| compound | system | method | remark | harmonic band position averaged over modes with intensities as weights [cm⁻¹] |
|---|---|---|---|---|
| amorphous SiO2 surface model (OH coverage = 4.1 nm⁻²) | band of the antisymmetric C-H stretch of CH3 bonded to C (5 modes per cell) at the reacting site before the step O-H* + O-Hf(NEtMe)3* → (O)2Hf(NEtMe)2* + HNEtMe (earlier: Hf(NEtMe)4 binds at O-H and loses NEtMe as HNEtMe), supercell cross-section 1.5 nm² | GGA-PBEsol | such values missed their lab check in r2SCAN+rVV10; one small patch, and a learned potential made the glass | 3033 |
| otherwise hydrogen-terminated Si(110) surface | band of the rock of CH3 bonded to Si (mixed with the wag of SiH2 bonded to C and Si; the higher in wavenumber of 2 such; 2 modes per cell) at the reacting site after the step SiH3CH3(g) → SiH2CH3* + H* (at two bonded surface atoms (bare Si and bare Si)), supercell cross-section 1.3 nm² | rev-vdW-DF2 | the product may have lower forms | 847 |